Calculations on an O vacancy (charge +2; 2.0 Å into the amorphous SiO2 from the interface; nearest its centre are O at 1.9 Å, O at 2.5 Å and Si at 2.6 Å) in a stack of monoclinic-phase (001) HfO$_{2}$ on top of a-SiO$_{2}$ with PBEsol on HSE06 geometries (remark: atoms' shifts narrowly missed their lab check; one small model of the interface; atoms move off their sites) yield a defect-induced initial-state Si 2p core-level shift for one atom 3.1 Å from the defect center of 1.80 eV, an initial-state O 1s core-electron binding energy shift (ΔCEBE) induced by the defect on one atom lying 3.2 Å from its centre, the lower in value of 2 classes at that radius of 0.52 eV, an initial-state O 1s BE shift due to the defect for the atom with the higher of 2 distinct values 3.2 Å from its center of 1.23 eV, a defect-induced initial-state Hf 4f core-level shift for one atom 3.4 Å from the defect center of 0.91 eV, a defect-induced initial-state O 1s core-level shift for one atom 3.4 Å from the defect center of 0.54 eV and a defect-induced initial-state Si 2p core-level shift for one atom 3.4 Å from the defect center of 0.48 eV. With PBEsol on HSE06 geometries, we obtain for a regular Si-Si bond with added NH (charge 0; 1.2 Å into the Si from the interface; nearest its centre are N at 0.2 Å, H at 1.1 Å and Si at 1.6 Å) in a stack of Si(001)–SiO$_{2}$ interface model 3 (remark: atoms' shifts narrowly missed their lab check; one small model of the interface) a defect-induced initial-state Si 2p core-level shift for one atom 5.1 Å from the defect center of 0.04 eV. Calculations on interstitial H (charge 0; spin moment 1 μB; 1.8 Å into the amorphous SiO2 from the interface; nearest its centre are H at 0.0 Å, Si at 1.5 Å and O at 2.5 Å) in a stack of SiO$_{2}$ on (001)-oriented Si$_{0.5}$Ge$_{0.5}$ strained to match the silicon lattice with PBEsol on HSE06 geometries (remark: atoms' shifts narrowly missed their lab check; one small model of the interface; the alloy is an ordered stand-in) yield a defect-induced initial-state Si 2p core-level shift for one atom 3.8 Å from the defect center of 0.14 eV. Calculations on a Si vacancy (charge 0; 2.5 Å into the Si from the interface; nearest its centre are N at 1.5 Å, Si at 1.8 Å and Si at 2.1 Å) in a stack of Si$_{3}$N$_{4}$-covered Si(001) with PBEsol on HSE06 geometries (remark: atoms' shifts narrowly missed their lab check; one small model of the interface; atoms move off their sites) yield an initial-state Si 2p core-electron binding energy shift (ΔCEBE) induced by the defect on one atom lying 3.9 Å from its centre, the lower in value of 2 classes at that radius of 0.08 eV, an initial-state Si 2p BE shift due to the defect for the atom with the higher of 2 distinct values 3.9 Å from its center of 0.29 eV, a defect-induced initial-state N 1s core-level shift for one atom 4.0 Å from the defect center of 0.64 eV, an initial-state Si 2p core-electron binding energy shift (ΔCEBE) induced by the defect on one atom lying 4.0 Å from its centre, the lower in value of 2 classes at that radius of -0.18 eV and an initial-state Si 2p BE shift due to the defect for the atom with the higher of 2 distinct values 4.0 Å from its center of 0.11 eV.